{"compound": "amorphous In-Ga-Zn oxide (In:Ga:Zn = 4:1:1)", "system": "O atom (bonded to 3 In and 1 Zn; 3.17 Å from the defect) at an O vacancy holding two H (charge +2; as one H on metal and a hydroxyl; the missing O was bonded to 4 In; nearest metals In at 2.1 Å, In at 2.2 Å, In at 2.3 Å, In at 2.7 Å and In at 3.6 Å)", "method": "LAK on r2SCAN geometries", "remark": "such values missed their lab check; a learned potential made the glass; includes a lasting rearrangement of the glass", "quadrupole coupling C_Q of ¹⁷O [MHz]": 2.52}
{"compound": "a-In2O3", "system": "O atom (neighbours In at 2.08 Å (which has 5 O), In at 2.11 Å (5 O), In at 2.24 Å (6 O), In at 2.29 Å (7 O); 2.52 Å from the defect) at interstitial H (charge -1; as H on metal; nearest metals In at 1.9 Å, In at 2.0 Å, In at 2.8 Å, In at 2.8 Å and In at 3.3 Å)", "method": "LAK on r2SCAN geometries", "remark": "such values missed their lab check; a learned potential made the glass; usually not the lowest form at this charge; the sign means little, as η is near 1", "quadrupole coupling C_Q of ¹⁷O [MHz]": 2.19, "field-gradient asymmetry η": 0.92}